{"compound": "NiPaF6", "space_group": "Fm-3m", "method": "r²SCAN+U shifted to the HSE06 gap", "onset of direct absorption at 10 per μm [eV]": 6.04, "direct absorption at 589 nm [per μm]": 0.00, "efficiency of an ideal solar cell 0.5 μm thick by direct absorption [%]": 0.0}
{"compound": "Sr11LaFe6Mo6O36", "space_group": "P1", "method": "r²SCAN+U", "mean Bader charge (Sr) [e]": 1.63, "mean Bader charge (La) [e]": 2.16, "mean Bader charge (Fe) [e]": 1.91, "mean Bader charge (Mo) [e]": 2.59, "mean Bader charge (O) [e]": -1.31}
{"compound": "PdPtB", "space_group": "Pmn21", "method": "r²SCAN", "states at the Fermi level [per eV per atom]": 0.22}
{"compound": "Mg3Ag4", "space_group": "I4/mmm", "method": "r²SCAN", "colour CIELAB (L*)": 87, "colour CIELAB (a*)": 13, "colour CIELAB (b*)": 2, "colour CIELAB (C*)": 13}